Simulation summary

Within non-spin-polarized r²SCAN+rVV10//rev-vdW-DF2, the reaction CH3CH2CHC* → CH3CHCHC* + H* on θ-CuAl2(001) (remark: the same calculation in rev-vdW-DF2 missed its lab check; these minima needn't be the lowest) is found to have a forward barrier height from the neighboring reactant-side minimum to the saddle point of 0.975 eV and a reverse barrier height measured from the first local minimum past the saddle point of 0.447 eV.

Within RPBE//rev-vdW-DF2, CHCHCHC/NbSi2(10-12) (Si-terminated) (remark: the same calculation in rev-vdW-DF2 missed its lab check) is found to have an energy of formation from CH4(g) and H2(g) of 5.13 eV.

The reaction N-H* + Ru(cymene)(chd) → N-Ru(chd)(cymene·H)* (Ru(cymene)(chd) = (1,3-cyclohexadiene)(p-cymene)ruthenium) on amorphous Si3N4 with 4.3 NH2 and 4.3 NH per nm² (1.16 nm² cell) was studied in r²SCAN+rVV10 (remark: its edge-sharing tetrahedra may be unusually reactive; one patch of a glass that a learned potential made; the slab has a lower form), where its length of the new H-C bond in the product equals 1.19 angstrom and its length of the new Ru-N bond in the product equals 2.13 angstrom.

Ti(CH3)Cl3 on the Si-terminated C49-TiSi2(021) surface (a < c < b) was studied in detailed balance with unit sticking on rev-vdW-DF2 (remark: this method missed its lab check on binding energies), where its lg(k_des/s⁻¹) at T = 200 °C equals 12.0, its lg(k_des/s⁻¹) at T = 300 °C equals 12.7 and its lg(k_des/s⁻¹) at T = 400 °C equals 13.1.

The band of the bend of OH bonded to Si (mixed with the Si-O stretch of OH bonded to Si; the 2nd highest in wavenumber of 3 such; 4 modes per cell) at the reacting site after the step Hf-O-H* + ZrCl4 → Hf-O-ZrCl3* + HCl (earlier: HfCl4 binds at O-H and loses Cl as HCl, then H2O replaces the grafted group's Cl with OH, releasing HCl (three times)) on α-cristobalite SiO2(101) with 4.9 single silanols per nm² (1.6 nm² cell) was studied in r²SCAN+rVV10 (remark: such values missed their lab check in r2SCAN+rVV10; the product may have lower forms), where its mean harmonic wavenumber weighted by IR intensity equals 932 cm^-1 and its harmonic frequency with H replaced by D equals 716 cm^-1.

Within HSE06 on r²SCAN geometries, an O atom (bonded to 2 In and 1 Zn at 1.96 to 2.11 Å) in a-InGaZnO4 (cooling rate 3 K/ps) (no defects, quench #8) (remark: such values missed their lab check; a learned potential made the glass; the sign means little, as η is near 1) is found to have a ¹⁷O QCC (C_Q) of 4.99 MHz.

Within scalar-relativistic LDA, a free pair of neutral gallium and zirconium atoms (state: lowest found, energy reference: free atoms) (remark: not checked against measurements) is found to have an interaction energy at a separation of 0.7 Å of 585.8 eV, an interaction energy at a separation of 0.8 Å of 344.7 eV, an interaction energy at a separation of 0.9 Å of 214.0 eV, an interaction energy at a separation of 1 Å of 137.2 eV, an interaction energy at a separation of 1.1 Å of 88.73 eV and an interaction energy at a separation of 1.2 Å of 57.45 eV.

Within rev-vdW-DF2, CH3C(CH2)CH3 adsorbed on the Si-terminated (112) surface of tetragonal MoSi2 is found to have a ZPE change on adsorption of 0.04 eV, an adsorbate net charge from Bader charge analysis of -1.14 e, a work function shift on adsorption at 1 adsorbate per 1.24 nm² of -0.27 eV and an ω_max of the adsorbate (harmonic) of 2997 cm^-1.

A C atom (in C2H6N; bonded to 3 H and N; one of 2 alike) of the adsorbed product of the step SiMe3(NMe2) → SiMe3* + NMe2* on pristine GaAs(110) (surface coverage 0.74 nm⁻²) was studied in PBEsol ΔSCF on r²SCAN+rVV10 geometries (remark: its lab check passed, but had no case like this; the product may have lower forms), where its BE(C 1s) relative to E_vac of the surface prior to adsorption (single-line experimental calibration) equals 289.72 eV.

Within RPBE//r²SCAN+rVV10, the reaction C2H2(g) → C2H2* (addition to dangling bonds; one C atom bonds to each site) at the two atoms of one dimer (bare Si and bare Si) on clean Si(001)-2×1 (2.36 nm² cell) (remark: not checked against measurements; one of the step's bonds has already formed) is found to have a binding energy before reaction (negative if bound) of -0.16 eV.

Within RPBE//rev-vdW-DF2, the dissociation of Ta(CH3O)3(NH)* into Ta(CH3O)3N* and H* on N-terminated ε-TaN(10-11) (remark: this method puts whole depositions too far uphill) is found to have a reaction energy with each species adsorbed separately of -0.96 eV.

Within LDA + Kubo-Greenwood on PBEsol geometries, Cl randomly substituted for N in ditantalum nitride (Ta2N) [P-3m1, no. 164] (N-site fraction 18%, overall site fraction 6.1/100, no phonons, direction-averaged) (remark: not checked against measurements; many defects may have changed form on relaxing; not fully relaxed) is found to have a ρ0 of 103 μΩ cm and a concentration-normalised residual resistivity of the defects of 17 μΩ cm per % of sites.

Within scalar-relativistic r²SCAN, a free pair of neutral strontium and hafnium atoms (lowest state identified, negative values mean the hafnium end is negative) is found to have a permanent dipole moment (PDM) at R = 0.35 Å of -1.88 D, a permanent dipole moment (PDM) at R = 0.4 Å of -0.08 D, a permanent dipole moment (PDM) at R = 0.45 Å of 2.97 D, a permanent dipole moment (PDM) at R = 0.5 Å of -1.51 D, a permanent dipole moment (PDM) at R = 0.6 Å of -2.70 D and a permanent dipole moment (PDM) at R = 0.7 Å of -2.51 D.

the gas-phase reaction HfCp2(OMe)2 → HfCp2(OMe) + OMe was studied in a collision-limit estimate on r²SCAN-D4//PBE0-D3(BJ) (remark: not checked against measurements), where its common logarithm of an upper bound on the high-pressure-limit rate constant in s⁻¹ at 200 °C equals -24.5, its common logarithm of an upper bound on the high-pressure-limit rate constant in s⁻¹ at 300 °C equals -16.9 and its common logarithm of an upper bound on the high-pressure-limit rate constant in s⁻¹ at 400 °C equals -11.6.

The initial uptake of (2,4-dimethylpentadienyl)(ethylcyclopentadienyl)ruthenium after the inhibitor (dimethylamino)trimethylsilane (100 Pa; a full layer wherever it stays) on bare Cu(111) versus methylated amorphous SiO2 (a model of SiOCH), with 2.8 Si-CH3 and 1.4 OH per nm² (precursor at 10 Pa) was studied in transition-state theory on rev-vdW-DF2//r²SCAN+rVV10 (no better than guessing on published processes) (remark: this method missed its lab check on sticking probabilities; first steps on ideal surfaces, not a film's selectivity; one patch of a glass that a learned potential made; the slab may have a lower form; this approach missed its lab check on selectivity; uptake on Cu(111) may be too high; uptake on SiOCH is rough), where its log10 of the ratio of the uptake rate on Cu(111) to that on SiOCH at 150 °C equals 13.6, its log10 of the ratio of the uptake rate on Cu(111) to that on SiOCH at 250 °C equals 10.3 and its log10 of the ratio of the uptake rate on Cu(111) to that on SiOCH at 350 °C equals 8.6.

gaseous GeCl2(CO) (name: carbonyldichlorogermanium) was studied in ωB97X-D3(BJ), where its germanium–chlorine distance (centre to ligand) equals 2.193 angstrom, its R_Ge–C equals 2.727 angstrom, its angle between the Ge–C and Ge–Cl bonds equals 85 ° and its ∠Cl–Ge–Cl equals 99 °.

the reaction NiCp(NO)(g) + 2 SiH3Cl(g) → NiSi2(s) + 5/2 C2H2(g) + 2 H2(g) + NO(g) + 2 HCl(g) was studied in RPBE//rev-vdW-DF2 (remark: this method missed its lab check, putting depositions too far uphill), where its ΔE_elec of reaction equals 6.25 eV, its ΔG at 200 °C with each gas at 1 bar equals 2.92 eV, its ΔG at 300 °C with each gas at 1 bar equals 2.30 eV and its ΔG at 400 °C with each gas at 1 bar equals 1.67 eV.

a w-Al0.67Sc0.33N(0001) capacitor (Pt(111) electrodes, shorted, V = 0) (8 cation planes thick, ordered alloy with zigzag chains of the rarer cation, at +2% biaxial strain, fcc Pt strained to fit the film, abrupt single-domain model) was studied in r²SCAN+rVV10 (remark: the same calculation in HSE06 missed its lab check), where its Φn (P pointing away from the interface) equals 1.60 eV, its Φn (P pointing toward the interface) equals 1.70 eV, its hole Schottky barrier height with polarization pointing away from the interface equals 1.18 eV and its φBp at the interface where P points from the film into the electrode equals 1.08 eV.

Within PBE0-D3(BJ)//ωB97X-D3(BJ), the gas-phase dissociative ionization e⁻ + SiH2(tBu) → SiH(tBu) + H⁺ + 2 e⁻ (remark: not checked against measurements) is found to have a thermodynamic threshold energy at 0 K of 16.55 eV.

Within scalar-relativistic r²SCAN, a free pair of neutral yttrium and hafnium atoms (lowest-energy state found, separate α and β spatial orbitals) is found to have a net unpaired electron count at an internuclear distance of 1.4 Å of 3, a net unpaired electron count at an internuclear distance of 1.5 Å of 3, a net unpaired electron count at an internuclear distance of 1.6 Å of 3, a net unpaired electron count at an internuclear distance of 1.8 Å of 1, a net unpaired electron count at an internuclear distance of 2 Å of 1 and a net unpaired electron count at an internuclear distance of 2.2 Å of 1.

An O atom (bonded to 3 In; 3.91 Å from the defect) at an O vacancy holding two H (charge 0; as two H on metals; the missing O was bonded to 2 In and 1 Ga; nearest metals Ga at 1.9 Å, In at 2.1 Å, In at 2.2 Å, Ga at 3.6 Å and In at 3.7 Å) in amorphous ternary oxide containing indium and gallium in a mole ratio of 1 to 1 was studied in LAK on r²SCAN geometries (remark: such values missed their lab check; a learned potential made the glass), where its ¹⁷O QCC (C_Q) equals 5.43 MHz.

Within r²SCAN ΔSCF on r²SCAN+rVV10 geometries, a surface Cu atom (bonded to 9 Cu, and to Ga of the adsorbate; level with the adsorbate-free surface's top heavy atom; one of 3 alike) beside intact adsorbed GaEt3 on clean Cu(111) surface (surface coverage 1.14 nm⁻²) (remark: its lab check passed, but had no case like this) is found to have a Cu 2p3/2 core-level binding energy (CLBE, Fermi-level reference, aligned to one measured peak) of 932.64 eV, a Cu 2p3/2 CLS relative to the substrate component of -0.16 eV, a Cu 2p3/2 initial-state shift vs. the substrate line of -0.22 eV and a final-state term of ΔEB(Cu 2p3/2) relative to the substrate peak of 0.06 eV.

The reaction O-H* + RuCp2 → O-Ru(C5H5)* + CpH (RuCp2 = bis(cyclopentadienyl)ruthenium) on TiN(111) capped by 1 ML O in the next-layer N positions, with one in three O bearing H (0.93 nm² periodic slab model) was studied in RPBE//r²SCAN+rVV10 (remark: r2SCAN+rVV10 missed its lab check on barriers; the path was followed in a higher electronic state), where its activation barrier from the adsorbed state equals 2.55 eV and its ETS − E(separated reactants) equals 2.68 eV.

Within LAK on r²SCAN geometries, an O atom (bonded to 1 In and 3 Zn; 3.16 Å from the defect) at interstitial H (charge -1; as a hydroxyl; nearest metals Zn at 2.5 Å, Ga at 2.6 Å, Zn at 2.6 Å, Zn at 2.6 Å and In at 2.7 Å) in non-crystalline In–Ga–Zn oxide with [In]:[Ga]:[Zn] = 3:1:2 (remark: such values missed their lab check; a learned potential made the glass; it may ionize in a larger cell; metals trap two of the electrons, and in HSE06 such forms are almost never as stable as charge +1; includes a lasting rearrangement of the glass) is found to have a ¹⁷O QCC (C_Q) of -1.47 MHz.